Relaxed structures from a DFT study of Sn on Si's site at the threading edge (a-type) dislocation in SiC (P63mc)

They can include metastable forms and reference structures, such as a clean host or a free molecule. Learned potentials proposed many of the starting structures, and made any amorphous part.

The defect in the perfect supercell (C240Si239Sn), relaxed in r2SCAN:
480
Lattice="15.3883 -15.992 0 15.3883 15.992 0 0 0 10.0766" pbc="T T T"
Si 12.299 -10.641 -0.001
Si 18.478 -10.641 -0.001
Sn 0 0 0.006
Si 6.179 0 -0.001
Si 24.598 0 -0.001
Si 4.629 2.673 -0.001
Si 26.148 2.672 -0.001
Si 12.299 10.64 -0.001
Si 15.388 10.646 -0.001
Si 18.477 10.64 -0.001
C 13.849 -13.324 1.89
C 16.928 -13.324 1.89
C 12.308 -10.654 1.888
C 15.388 -10.657 1.885
C 18.469 -10.655 1.888
C 7.695 -7.996 1.887
C 10.771 -7.992 1.887
C 13.849 -7.992 1.887
C 16.927 -7.993 1.887
C 20.006 -7.992 1.887
C 6.157 -5.332 1.887
C 9.234 -5.329 1.887
C 12.311 -5.329 1.887
C 15.388 -5.329 1.887
C 18.465 -5.329 1.887
C 21.543 -5.33 1.887
C 24.619 -5.332 1.887
C 4.62 -2.667 1.885
C 7.697 -2.666 1.887
C 10.773 -2.665 1.887
C 13.85 -2.664 1.887
C 16.927 -2.664 1.887
C 20.003 -2.665 1.887
C 23.08 -2.666 1.887
C 26.157 -2.667 1.885
C 3.08 -0.001 1.89
C 6.162 -0.001 1.888
C 9.237 0 1.887
C 12.312 0 1.887
C 15.388 0 1.887
C 18.464 0 1.887
C 21.54 0 1.887
C 24.614 -0.001 1.888
C 27.697 -0.001 1.89
C 4.62 2.667 1.888
C 7.697 2.665 1.887
C 10.773 2.665 1.887
C 13.85 2.665 1.887
C 16.927 2.665 1.887
C 20.003 2.665 1.887
C 23.08 2.665 1.888
C 26.157 2.667 1.888
C 6.157 5.332 1.887
C 9.233 5.329 1.887
C 12.31 5.329 1.887
C 15.388 5.329 1.887
C 18.466 5.329 1.887
C 21.544 5.329 1.887
C 24.62 5.332 1.887
C 7.694 7.996 1.887
C 10.77 7.993 1.888
C 13.849 7.993 1.888
C 16.928 7.993 1.888
C 20.007 7.993 1.888
C 12.307 10.655 1.888
C 15.388 10.657 1.888
C 18.47 10.655 1.888
C 13.848 13.325 1.89
C 16.929 13.325 1.89
C 0 0 2.095
Si 13.847 -11.543 2.517
Si 16.929 -11.543 2.517
Si 9.233 -8.883 2.518
Si 12.31 -8.879 2.519
Si 15.388 -8.88 2.517
Si 18.467 -8.879 2.519
Si 21.543 -8.883 2.518
Si 7.696 -6.219 2.518
Si 10.772 -6.217 2.518
Si 13.85 -6.216 2.518
Si 16.927 -6.217 2.518
Si 20.004 -6.217 2.519
Si 23.081 -6.219 2.518
Si 6.159 -3.555 2.518
Si 9.235 -3.553 2.518
Si 12.312 -3.553 2.518
Si 15.388 -3.552 2.518
Si 18.465 -3.553 2.518
Si 21.542 -3.553 2.518
Si 24.618 -3.555 2.518
Si 4.623 -0.89 2.517
Si 7.699 -0.889 2.519
Si 10.774 -0.889 2.519
Si 13.85 -0.888 2.518
Si 16.926 -0.888 2.518
Si 20.002 -0.889 2.519
Si 23.077 -0.889 2.519
Si 26.153 -0.89 2.517
Si 3.081 1.779 2.521
Si 6.158 1.777 2.519
Si 9.235 1.776 2.519
Si 12.312 1.776 2.518
Si 15.388 1.777 2.518
Si 18.465 1.776 2.518
Si 21.542 1.776 2.519
Si 24.618 1.777 2.519
Si 27.696 1.779 2.521
Si 4.618 4.445 2.519
Si 7.695 4.442 2.518
Si 10.772 4.441 2.518
Si 13.85 4.441 2.518
Si 16.927 4.441 2.518
Si 20.005 4.441 2.518
Si 23.082 4.442 2.518
Si 26.159 4.445 2.519
Si 9.231 7.106 2.519
Si 12.31 7.105 2.519
Si 15.388 7.105 2.518
Si 18.467 7.105 2.519
Si 21.545 7.106 2.519
Si 10.768 9.769 2.519
Si 13.848 9.769 2.519
Si 16.929 9.769 2.519
Si 20.008 9.769 2.519
Si 12.306 12.433 2.517
Si 15.388 12.434 2.521
Si 18.471 12.433 2.517
Si 15.388 -14.195 2.567
Si 1.556 -0.899 2.567
Si 29.22 -0.899 2.567
C 15.388 -14.197 4.45
C 13.848 -11.54 4.41
C 16.929 -11.54 4.41
C 9.234 -8.884 4.413
C 12.31 -8.879 4.413
C 15.388 -8.88 4.412
C 18.467 -8.879 4.413
C 21.543 -8.884 4.413
C 7.696 -6.22 4.413
C 10.772 -6.217 4.413
C 13.85 -6.216 4.413
C 16.927 -6.216 4.413
C 20.004 -6.217 4.413
C 23.08 -6.22 4.413
C 6.159 -3.556 4.412
C 9.235 -3.553 4.413
C 12.312 -3.553 4.413
C 15.388 -3.552 4.413
C 18.465 -3.553 4.413
C 21.541 -3.554 4.413
C 24.617 -3.556 4.412
C 1.555 -0.898 4.45
C 4.625 -0.891 4.41
C 7.699 -0.889 4.413
C 10.774 -0.889 4.413
C 13.85 -0.888 4.413
C 16.926 -0.888 4.413
C 20.002 -0.889 4.413
C 23.077 -0.89 4.413
C 26.151 -0.892 4.41
C 29.222 -0.898 4.45
C 3.079 1.777 4.415
C 6.157 1.777 4.413
C 9.234 1.776 4.413
C 12.311 1.777 4.413
C 15.388 1.777 4.413
C 18.465 1.777 4.413
C 21.542 1.776 4.413
C 24.619 1.777 4.413
C 27.698 1.777 4.415
C 4.617 4.444 4.413
C 7.694 4.442 4.413
C 10.772 4.441 4.413
C 13.849 4.441 4.413
C 16.927 4.441 4.413
C 20.005 4.441 4.413
C 23.083 4.442 4.413
C 26.16 4.444 4.413
C 9.231 7.106 4.413
C 12.31 7.106 4.413
C 15.388 7.106 4.413
C 18.467 7.106 4.413
C 21.546 7.106 4.413
C 10.768 9.769 4.413
C 13.848 9.77 4.413
C 16.928 9.77 4.413
C 20.009 9.769 4.413
C 12.304 12.431 4.41
C 15.388 12.437 4.416
C 18.473 12.431 4.41
Si 13.844 -13.312 5.041
Si 16.933 -13.312 5.042
Si 12.309 -10.655 5.036
Si 15.388 -10.655 5.035
Si 18.468 -10.655 5.036
Si 7.695 -7.996 5.037
Si 10.771 -7.993 5.037
Si 13.849 -7.992 5.037
Si 16.927 -7.992 5.037
Si 20.005 -7.993 5.037
Si 6.158 -5.332 5.037
Si 9.234 -5.33 5.037
Si 12.311 -5.329 5.037
Si 15.388 -5.329 5.037
Si 18.465 -5.329 5.037
Si 21.543 -5.33 5.037
Si 24.619 -5.333 5.037
Si 4.621 -2.668 5.035
Si 7.697 -2.666 5.037
Si 10.774 -2.665 5.037
Si 13.85 -2.664 5.037
Si 16.927 -2.664 5.037
Si 20.003 -2.665 5.037
Si 23.079 -2.666 5.037
Si 26.155 -2.668 5.035
Si 3.093 -0.003 5.042
Si 6.162 -0.001 5.036
Si 9.237 0 5.037
Si 12.312 0 5.037
Si 15.388 0 5.037
Si 18.464 0 5.037
Si 21.54 0 5.037
Si 24.615 -0.001 5.036
Si 27.684 -0.003 5.042
Si 4.618 2.666 5.038
Si 7.696 2.665 5.037
Si 10.773 2.665 5.037
Si 13.85 2.665 5.037
Si 16.927 2.665 5.037
Si 20.004 2.665 5.037
Si 23.081 2.665 5.037
Si 26.158 2.666 5.038
Si 6.156 5.332 5.037
Si 9.233 5.329 5.037
Si 12.31 5.329 5.037
Si 15.388 5.329 5.037
Si 18.466 5.329 5.037
Si 21.544 5.329 5.037
Si 24.621 5.332 5.037
Si 7.693 7.996 5.037
Si 10.77 7.993 5.037
Si 13.849 7.994 5.037
Si 16.928 7.994 5.037
Si 20.007 7.993 5.037
Si 12.307 10.656 5.036
Si 15.388 10.658 5.038
Si 18.47 10.656 5.036
Si 13.84 13.314 5.042
Si 16.937 13.314 5.042
Si 0 0 5.055
C 13.841 -13.308 6.919
C 16.935 -13.308 6.919
C 12.307 -10.653 6.924
C 15.388 -10.656 6.925
C 18.47 -10.653 6.924
C 7.695 -7.996 6.925
C 10.771 -7.992 6.925
C 13.849 -7.992 6.925
C 16.927 -7.992 6.925
C 20.006 -7.992 6.925
C 6.158 -5.332 6.925
C 9.234 -5.329 6.925
C 12.311 -5.329 6.925
C 15.388 -5.329 6.925
C 18.465 -5.329 6.925
C 21.543 -5.329 6.925
C 24.619 -5.332 6.925
C 4.621 -2.668 6.925
C 7.697 -2.666 6.925
C 10.774 -2.665 6.925
C 13.85 -2.665 6.925
C 16.927 -2.665 6.925
C 20.003 -2.665 6.925
C 23.079 -2.666 6.925
C 26.156 -2.668 6.925
C 3.098 -0.002 6.919
C 6.164 -0.001 6.924
C 9.238 -0.001 6.925
C 12.313 0 6.925
C 15.388 0 6.925
C 18.464 0 6.925
C 21.539 -0.001 6.925
C 24.613 -0.001 6.924
C 27.679 -0.002 6.919
C 4.621 2.668 6.928
C 7.697 2.665 6.926
C 10.773 2.665 6.926
C 13.85 2.664 6.926
C 16.927 2.664 6.926
C 20.003 2.665 6.926
C 23.08 2.665 6.926
C 26.156 2.668 6.928
C 6.157 5.333 6.926
C 9.233 5.329 6.925
C 12.31 5.329 6.926
C 15.388 5.329 6.926
C 18.466 5.329 6.926
C 21.544 5.329 6.925
C 24.62 5.333 6.926
C 7.694 7.996 6.925
C 10.769 7.992 6.925
C 13.848 7.992 6.926
C 16.928 7.992 6.926
C 20.007 7.992 6.925
C 12.306 10.654 6.924
C 15.388 10.655 6.928
C 18.471 10.654 6.924
C 13.838 13.31 6.919
C 16.939 13.31 6.919
C 0 0 6.959
Si 1.574 0.909 7.532
Si 29.202 0.909 7.532
Si 15.388 14.174 7.532
Si 12.302 -12.426 7.559
Si 15.388 -12.434 7.554
Si 18.474 -12.426 7.559
Si 10.768 -9.767 7.556
Si 13.848 -9.768 7.556
Si 16.928 -9.768 7.556
Si 20.008 -9.767 7.556
Si 9.232 -7.105 7.556
Si 12.31 -7.105 7.556
Si 15.388 -7.105 7.556
Si 18.466 -7.105 7.556
Si 21.544 -7.105 7.556
Si 4.619 -4.445 7.556
Si 7.695 -4.442 7.556
Si 10.773 -4.441 7.556
Si 13.85 -4.441 7.556
Si 16.927 -4.441 7.556
Si 20.004 -4.441 7.556
Si 23.081 -4.442 7.556
Si 26.157 -4.446 7.556
Si 3.081 -1.779 7.553
Si 6.159 -1.778 7.556
Si 9.236 -1.777 7.556
Si 12.312 -1.777 7.556
Si 15.388 -1.776 7.557
Si 18.465 -1.777 7.557
Si 21.541 -1.777 7.556
Si 24.617 -1.778 7.556
Si 27.695 -1.779 7.554
Si 4.631 0.89 7.559
Si 7.701 0.888 7.556
Si 10.775 0.888 7.557
Si 13.85 0.888 7.557
Si 16.926 0.888 7.557
Si 20.001 0.888 7.557
Si 23.075 0.888 7.556
Si 26.146 0.89 7.559
Si 6.16 3.556 7.557
Si 9.235 3.553 7.557
Si 12.312 3.552 7.557
Si 15.388 3.552 7.557
Si 18.465 3.552 7.557
Si 21.541 3.553 7.557
Si 24.617 3.556 7.557
Si 7.696 6.22 7.557
Si 10.771 6.216 7.557
Si 13.849 6.216 7.557
Si 16.927 6.216 7.557
Si 20.005 6.216 7.557
Si 23.081 6.22 7.557
Si 9.232 8.883 7.556
Si 12.307 8.878 7.556
Si 15.388 8.878 7.558
Si 18.469 8.878 7.556
Si 21.544 8.883 7.556
Si 13.843 11.536 7.559
Si 16.933 11.536 7.559
C 1.707 0.986 9.391
C 29.07 0.986 9.391
C 15.388 14.021 9.391
C 12.287 -12.403 9.454
C 15.388 -12.437 9.45
C 18.49 -12.403 9.454
C 10.763 -9.759 9.451
C 13.848 -9.767 9.451
C 16.929 -9.767 9.451
C 20.014 -9.759 9.451
C 9.23 -7.103 9.451
C 12.31 -7.104 9.451
C 15.388 -7.104 9.451
C 18.467 -7.104 9.451
C 21.546 -7.103 9.451
C 4.619 -4.446 9.451
C 7.696 -4.442 9.451
C 10.773 -4.441 9.451
C 13.85 -4.441 9.451
C 16.927 -4.441 9.451
C 20.004 -4.441 9.451
C 23.081 -4.442 9.451
C 26.157 -4.446 9.451
C 3.078 -1.777 9.45
C 6.16 -1.777 9.451
C 9.236 -1.777 9.451
C 12.312 -1.777 9.451
C 15.388 -1.776 9.451
C 18.465 -1.777 9.451
C 21.541 -1.777 9.451
C 24.616 -1.777 9.451
C 27.698 -1.777 9.45
C 4.658 0.892 9.454
C 7.71 0.889 9.451
C 10.778 0.888 9.451
C 13.851 0.888 9.451
C 16.925 0.888 9.451
C 19.999 0.888 9.451
C 23.066 0.889 9.451
C 26.118 0.892 9.454
C 6.165 3.559 9.452
C 9.237 3.553 9.451
C 12.312 3.552 9.451
C 15.388 3.552 9.451
C 18.465 3.552 9.451
C 21.54 3.553 9.451
C 24.612 3.559 9.452
C 7.697 6.221 9.451
C 10.771 6.214 9.451
C 13.849 6.214 9.451
C 16.927 6.214 9.451
C 20.006 6.214 9.451
C 23.079 6.221 9.451
C 9.233 8.883 9.451
C 12.304 8.869 9.451
C 15.388 8.873 9.452
C 18.472 8.869 9.451
C 21.544 8.883 9.451
C 13.832 11.511 9.454
C 16.945 11.511 9.454
Si 13.817 -13.287 10.072
Si 16.959 -13.287 10.072
Si 15.388 -10.656 10.073
Si 7.694 -7.995 10.075
Si 10.768 -7.988 10.075
Si 13.849 -7.991 10.075
Si 16.927 -7.991 10.075
Si 20.009 -7.988 10.075
Si 6.158 -5.332 10.075
Si 9.233 -5.328 10.075
Si 12.311 -5.328 10.075
Si 15.388 -5.328 10.075
Si 18.465 -5.328 10.075
Si 21.543 -5.328 10.075
Si 24.619 -5.332 10.075
Si 4.621 -2.668 10.073
Si 7.697 -2.666 10.075
Si 10.774 -2.665 10.075
Si 13.85 -2.665 10.075
Si 16.927 -2.665 10.075
Si 20.003 -2.665 10.075
Si 23.079 -2.666 10.075
Si 26.156 -2.668 10.073
Si 3.128 0.008 10.072
Si 9.242 0 10.075
Si 12.314 0 10.075
Si 15.388 0 10.075
Si 18.463 0 10.075
Si 21.535 0 10.075
Si 27.648 0.008 10.072
Si 7.7 2.666 10.075
Si 10.775 2.664 10.075
Si 13.85 2.664 10.075
Si 16.926 2.664 10.075
Si 20.002 2.664 10.075
Si 23.076 2.666 10.075
Si 6.159 5.335 10.075
Si 9.234 5.329 10.075
Si 12.31 5.328 10.075
Si 15.388 5.327 10.075
Si 18.466 5.328 10.075
Si 21.543 5.329 10.075
Si 24.617 5.335 10.075
Si 7.694 7.997 10.075
Si 10.768 7.988 10.075
Si 13.848 7.989 10.075
Si 16.929 7.989 10.075
Si 20.009 7.988 10.075
Si 13.831 13.278 10.072
Si 16.945 13.278 10.072

The defect in the perfect supercell (C240Si239Sn, charge +2), relaxed in r2SCAN:
480
Lattice="15.3883 -15.992 0 15.3883 15.992 0 0 0 10.0766" pbc="T T T"
Si 16.927 -13.304 0.048
Si 12.309 -10.658 -0.001
Si 3.097 -0.01 0.048
Si 30.758 -0.01 0.048
Si 7.697 2.667 -0.001
Si 26.157 2.667 -0.001
Si 6.157 5.334 -0.001
Si 9.234 5.332 -0.001
Si 24.621 5.332 -0.001
Si 16.927 7.996 -0.001
Si 20.006 7.996 -0.001
Si 15.387 10.66 0
Si 18.467 10.66 0
C 13.849 -13.327 1.888
C 16.927 -13.307 1.923
C 12.31 -10.661 1.887
C 15.385 -10.653 1.883
C 18.47 -10.653 1.883
C 7.696 -7.999 1.886
C 10.772 -7.996 1.886
C 13.848 -7.991 1.885
C 16.927 -7.991 1.884
C 20.007 -7.991 1.885
C 6.159 -5.336 1.886
C 9.235 -5.333 1.885
C 12.311 -5.329 1.885
C 15.388 -5.328 1.885
C 18.466 -5.328 1.885
C 21.544 -5.329 1.885
C 24.619 -5.333 1.885
C 4.622 -2.674 1.883
C 7.699 -2.668 1.885
C 10.774 -2.665 1.885
C 13.851 -2.664 1.885
C 16.927 -2.663 1.885
C 20.004 -2.664 1.885
C 23.08 -2.665 1.885
C 26.156 -2.668 1.885
C 3.095 -0.012 1.923
C 6.165 -0.002 1.883
C 9.239 -0.001 1.885
C 12.314 0 1.886
C 15.389 0.001 1.886
C 18.465 0.001 1.886
C 21.541 0 1.885
C 24.616 -0.001 1.885
C 27.689 -0.002 1.883
C 30.759 -0.011 1.923
C 4.617 2.664 1.888
C 7.696 2.664 1.887
C 10.773 2.665 1.886
C 13.85 2.665 1.886
C 16.927 2.666 1.886
C 20.004 2.666 1.886
C 23.081 2.665 1.886
C 26.159 2.664 1.887
C 6.156 5.331 1.887
C 9.233 5.329 1.886
C 12.311 5.33 1.886
C 15.389 5.33 1.886
C 18.466 5.33 1.886
C 21.544 5.33 1.886
C 24.622 5.329 1.886
C 7.694 7.996 1.886
C 10.771 7.993 1.886
C 13.849 7.994 1.886
C 16.927 7.994 1.887
C 20.006 7.994 1.886
C 12.308 10.656 1.886
C 15.388 10.659 1.887
C 18.467 10.659 1.887
C 13.844 13.318 1.883
C 16.927 13.325 1.888
Si 15.384 -14.212 2.531
Si 13.849 -11.547 2.518
Si 16.927 -11.525 2.521
Si 9.234 -8.885 2.518
Si 12.311 -8.882 2.518
Si 15.387 -8.875 2.516
Si 18.468 -8.875 2.516
Si 21.544 -8.882 2.518
Si 7.698 -6.221 2.518
Si 10.774 -6.218 2.518
Si 13.849 -6.214 2.517
Si 16.927 -6.213 2.517
Si 20.005 -6.214 2.517
Si 23.081 -6.218 2.518
Si 6.162 -3.559 2.517
Si 9.237 -3.554 2.517
Si 12.313 -3.551 2.517
Si 21.542 -3.551 2.517
Si 24.617 -3.554 2.517
Si 15.389 -3.55 2.517
Si 18.465 -3.55 2.517
Si 1.539 -0.893 2.532
Si 4.638 -0.9 2.522
Si 7.703 -0.89 2.517
Si 10.777 -0.887 2.518
Si 13.852 -0.886 2.518
Si 16.927 -0.885 2.518
Si 20.003 -0.886 2.518
Si 23.078 -0.887 2.518
Si 26.152 -0.89 2.516
Si 29.216 -0.9 2.522
Si 3.082 1.78 2.531
Si 6.158 1.776 2.519
Si 9.236 1.778 2.518
Si 12.312 1.778 2.518
Si 15.389 1.779 2.518
Si 18.466 1.779 2.518
Si 21.542 1.778 2.518
Si 24.619 1.778 2.518
Si 27.696 1.776 2.519
Si 4.617 4.445 2.518
Si 7.695 4.443 2.519
Si 10.772 4.443 2.518
Si 13.85 4.443 2.518
Si 16.927 4.443 2.518
Si 20.005 4.443 2.518
Si 23.082 4.443 2.518
Si 26.16 4.443 2.519
Si 9.232 7.107 2.518
Si 12.31 7.107 2.518
Si 15.388 7.108 2.519
Si 18.466 7.108 2.519
Si 21.544 7.107 2.518
Si 10.769 9.771 2.518
Si 13.848 9.772 2.519
Si 16.927 9.772 2.519
Si 20.007 9.772 2.519
Si 12.304 12.433 2.517
Si 15.386 12.437 2.519
Si 18.468 12.437 2.519
C 15.387 -14.216 4.424
C 13.851 -11.548 4.413
C 16.927 -11.515 4.397
C 9.235 -8.887 4.411
C 12.312 -8.884 4.411
C 15.386 -8.873 4.409
C 18.469 -8.873 4.409
C 21.543 -8.884 4.411
C 7.699 -6.224 4.411
C 10.775 -6.221 4.411
C 13.85 -6.214 4.41
C 16.927 -6.213 4.41
C 20.005 -6.214 4.41
C 23.08 -6.22 4.411
C 6.165 -3.564 4.409
C 9.239 -3.558 4.41
C 12.313 -3.553 4.41
C 15.389 -3.551 4.41
C 18.465 -3.551 4.41
C 21.541 -3.553 4.41
C 24.615 -3.557 4.41
C 1.539 -0.892 4.424
C 4.648 -0.908 4.398
C 7.707 -0.893 4.409
C 10.778 -0.89 4.41
C 13.852 -0.888 4.411
C 16.927 -0.887 4.411
C 20.002 -0.888 4.411
C 23.076 -0.89 4.41
C 26.148 -0.893 4.409
C 29.207 -0.908 4.398
C 3.079 1.776 4.424
C 6.158 1.773 4.413
C 9.236 1.775 4.412
C 12.312 1.776 4.412
C 15.389 1.777 4.411
C 18.466 1.777 4.411
C 21.542 1.776 4.411
C 24.619 1.775 4.412
C 27.697 1.773 4.413
C 4.616 4.443 4.413
C 7.694 4.441 4.412
C 10.772 4.441 4.412
C 13.85 4.441 4.412
C 16.927 4.442 4.412
C 20.005 4.441 4.412
C 23.082 4.441 4.412
C 26.161 4.441 4.412
C 9.231 7.105 4.411
C 12.31 7.105 4.412
C 15.388 7.106 4.412
C 18.466 7.106 4.412
C 21.545 7.105 4.412
C 10.767 9.767 4.411
C 13.848 9.77 4.412
C 16.927 9.771 4.412
C 20.007 9.77 4.412
C 12.301 12.428 4.409
C 15.386 12.436 4.414
C 18.469 12.436 4.414
Si 13.847 -13.328 5.042
Si 16.927 -13.29 5.009
Si 12.31 -10.662 5.037
Si 15.384 -10.647 5.036
Si 18.47 -10.647 5.036
Si 10.773 -7.998 5.037
Si 13.847 -7.99 5.036
Si 16.927 -7.99 5.035
Si 20.008 -7.99 5.036
Si 6.161 -5.34 5.036
Si 9.236 -5.335 5.036
Si 12.311 -5.33 5.036
Si 15.388 -5.328 5.036
Si 18.466 -5.328 5.036
Si 21.544 -5.33 5.036
Si 24.618 -5.335 5.036
Si 4.629 -2.68 5.036
Si 7.702 -2.672 5.035
Si 10.776 -2.668 5.036
Si 13.851 -2.665 5.036
Si 16.927 -2.665 5.036
Si 20.003 -2.665 5.036
Si 23.079 -2.667 5.036
Si 26.153 -2.672 5.035
Si 3.113 -0.023 5.01
Si 6.172 -0.008 5.036
Si 9.242 -0.003 5.036
Si 12.315 -0.002 5.036
Si 15.39 -0.001 5.036
Si 18.465 -0.001 5.036
Si 21.54 -0.002 5.036
Si 24.613 -0.003 5.036
Si 27.682 -0.008 5.036
Si 30.742 -0.023 5.009
Si 4.62 2.664 5.042
Si 7.697 2.662 5.037
Si 10.774 2.663 5.037
Si 13.851 2.664 5.037
Si 16.927 2.664 5.037
Si 20.004 2.664 5.037
Si 23.081 2.663 5.037
Si 26.158 2.662 5.037
Si 6.156 5.33 5.037
Si 9.233 5.327 5.037
Si 12.311 5.328 5.037
Si 15.389 5.328 5.037
Si 18.466 5.328 5.037
Si 21.544 5.328 5.037
Si 24.621 5.327 5.037
Si 7.694 7.994 5.037
Si 10.77 7.99 5.037
Si 13.849 7.992 5.037
Si 16.927 7.992 5.037
Si 20.006 7.992 5.037
Si 23.085 7.99 5.037
Si 12.305 10.652 5.036
Si 15.387 10.656 5.037
Si 18.468 10.656 5.037
Si 13.837 13.312 5.036
Si 16.927 13.32 5.042
C 13.849 -13.327 6.93
C 16.927 -13.133 6.861
C 12.308 -10.659 6.925
C 15.373 -10.622 6.924
C 18.482 -10.622 6.924
C 7.697 -8.001 6.924
C 10.772 -7.996 6.924
C 13.844 -7.981 6.923
C 16.927 -7.983 6.922
C 20.011 -7.981 6.923
C 6.165 -5.344 6.924
C 9.237 -5.333 6.923
C 12.311 -5.326 6.923
C 15.388 -5.325 6.923
C 18.466 -5.325 6.923
C 21.544 -5.326 6.923
C 24.617 -5.333 6.923
C 4.642 -2.699 6.924
C 7.706 -2.672 6.923
C 10.777 -2.665 6.923
C 13.852 -2.663 6.923
C 16.927 -2.662 6.923
C 20.003 -2.663 6.923
C 23.078 -2.665 6.923
C 26.149 -2.672 6.923
C 3.245 -0.097 6.862
C 30.61 -0.097 6.862
C 6.198 -0.006 6.924
C 9.25 -0.001 6.923
C 12.317 0.001 6.924
C 15.39 0.001 6.924
C 18.464 0.001 6.924
C 21.537 0.001 6.924
C 24.605 -0.001 6.923
C 27.656 -0.006 6.924
C 4.618 2.665 6.93
C 7.699 2.665 6.925
C 10.775 2.665 6.925
C 13.851 2.666 6.924
C 16.927 2.666 6.924
C 20.003 2.666 6.924
C 23.08 2.666 6.925
C 26.156 2.665 6.925
C 6.158 5.334 6.925
C 9.234 5.33 6.924
C 12.311 5.33 6.925
C 15.389 5.33 6.925
C 18.466 5.33 6.925
C 21.543 5.33 6.924
C 24.62 5.33 6.924
C 7.694 7.996 6.924
C 10.769 7.991 6.924
C 13.849 7.993 6.925
C 16.927 7.993 6.925
C 20.006 7.993 6.925
C 12.302 10.648 6.924
C 15.387 10.656 6.925
C 18.468 10.656 6.925
C 13.824 13.293 6.924
C 16.927 13.325 6.93
Si 12.306 -12.438 7.559
Si 15.373 -12.391 7.554
Si 18.482 -12.39 7.554
Si 10.769 -9.774 7.557
Si 13.838 -9.754 7.557
Si 16.927 -9.757 7.556
Si 20.016 -9.754 7.556
Si 9.234 -7.111 7.556
Si 12.307 -7.102 7.556
Si 15.386 -7.101 7.556
Si 18.468 -7.101 7.556
Si 21.548 -7.102 7.556
Si 4.628 -4.464 7.557
Si 7.699 -4.45 7.556
Si 10.773 -4.442 7.556
Si 13.849 -4.44 7.556
Si 16.927 -4.44 7.556
Si 20.005 -4.44 7.556
Si 23.081 -4.442 7.556
Si 26.155 -4.45 7.556
Si 3.113 -1.817 7.554
Si 6.17 -1.788 7.556
Si 9.241 -1.779 7.556
Si 12.314 -1.777 7.556
Si 15.389 -1.776 7.556
Si 18.465 -1.776 7.556
Si 21.541 -1.777 7.556
Si 24.614 -1.779 7.556
Si 27.684 -1.787 7.556
Sn 1.539 0.887 7.561
Si 4.668 0.873 7.554
Si 7.718 0.886 7.556
Si 10.781 0.887 7.556
Si 13.853 0.888 7.556
Si 16.927 0.888 7.556
Si 20.001 0.888 7.556
Si 23.073 0.887 7.556
Si 26.137 0.886 7.556
Si 29.186 0.873 7.554
Si 6.16 3.554 7.559
Si 9.236 3.553 7.557
Si 12.313 3.552 7.557
Si 15.389 3.552 7.557
Si 18.465 3.552 7.557
Si 21.542 3.552 7.557
Si 24.618 3.553 7.557
Si 7.697 6.218 7.557
Si 10.772 6.215 7.557
Si 13.85 6.215 7.557
Si 16.927 6.215 7.557
Si 20.004 6.215 7.557
Si 23.082 6.215 7.557
Si 9.233 8.881 7.556
Si 12.307 8.874 7.557
Si 15.388 8.878 7.557
Si 18.466 8.878 7.557
Si 21.547 8.874 7.557
Si 13.838 11.528 7.557
Si 16.927 11.542 7.559
Si 15.353 14.175 7.554
C 13.846 -9.767 9.449
C 16.927 -9.767 9.449
C 20.009 -9.767 9.449
C 9.233 -7.108 9.45
C 12.309 -7.104 9.449
C 15.388 -7.103 9.449
C 18.467 -7.103 9.449
C 21.546 -7.104 9.449
C 4.619 -4.449 9.45
C 7.696 -4.444 9.449
C 10.772 -4.441 9.449
C 13.85 -4.44 9.449
C 16.927 -4.439 9.449
C 20.005 -4.44 9.449
C 23.082 -4.441 9.449
C 26.159 -4.444 9.449
C 6.16 -1.78 9.449
C 9.236 -1.777 9.449
C 12.312 -1.775 9.449
C 15.389 -1.775 9.449
C 18.466 -1.775 9.449
C 21.542 -1.775 9.449
C 24.619 -1.777 9.449
C 27.695 -1.78 9.449
C 7.701 0.889 9.45
C 10.776 0.889 9.45
C 13.852 0.89 9.45
C 16.927 0.89 9.45
C 20.003 0.89 9.45
C 23.079 0.889 9.45
C 26.153 0.889 9.449
C 12.312 3.554 9.45
C 15.389 3.554 9.45
C 18.466 3.554 9.45
C 21.543 3.554 9.45
C 9.233 8.884 9.45
C 12.31 8.881 9.45
C 21.545 8.881 9.45
C 13.847 11.543 9.45
C 12.309 -12.437 9.452
C 15.39 -12.435 9.452
C 18.464 -12.435 9.452
C 10.77 -9.772 9.45
C 3.082 -1.777 9.452
C 4.619 0.885 9.452
C 29.236 0.885 9.452
C 6.157 3.555 9.452
C 9.235 3.554 9.45
C 24.62 3.554 9.45
C 7.696 6.22 9.45
C 10.772 6.218 9.45
C 13.85 6.218 9.45
C 16.927 6.218 9.45
C 20.005 6.218 9.45
C 23.082 6.218 9.45
C 15.388 8.882 9.451
C 18.466 8.882 9.45
C 16.927 11.547 9.452
C 15.385 14.215 9.452
C 1.539 0.888 9.653
Si 13.849 -13.325 10.075
Si 15.386 -10.652 10.074
Si 18.469 -10.652 10.074
Si 7.695 -7.997 10.075
Si 10.772 -7.994 10.075
Si 13.848 -7.989 10.075
Si 16.927 -7.989 10.074
Si 20.007 -7.989 10.075
Si 6.159 -5.334 10.075
Si 9.235 -5.33 10.074
Si 12.311 -5.326 10.074
Si 15.388 -5.325 10.074
Si 18.466 -5.325 10.074
Si 21.544 -5.326 10.074
Si 24.62 -5.33 10.074
Si 4.622 -2.67 10.074
Si 7.699 -2.666 10.074
Si 10.774 -2.663 10.074
Si 13.851 -2.662 10.074
Si 16.927 -2.661 10.074
Si 20.004 -2.662 10.074
Si 23.08 -2.663 10.074
Si 26.156 -2.666 10.074
Si 6.164 0 10.074
Si 9.239 0.002 10.075
Si 12.314 0.003 10.075
Si 15.389 0.003 10.075
Si 18.465 0.003 10.075
Si 21.541 0.003 10.075
Si 24.616 0.002 10.075
Si 27.691 0 10.074
Si 4.618 2.667 10.075
Si 10.774 2.667 10.075
Si 13.851 2.667 10.075
Si 16.927 2.668 10.075
Si 20.004 2.668 10.075
Si 23.08 2.667 10.075
Si 12.311 5.332 10.075
Si 15.389 5.332 10.075
Si 18.466 5.332 10.075
Si 21.543 5.332 10.075
Si 7.695 7.998 10.075
Si 10.771 7.995 10.075
Si 13.849 7.996 10.075
Si 12.308 10.658 10.075
Si 13.844 13.322 10.074
Si 16.927 13.327 10.075
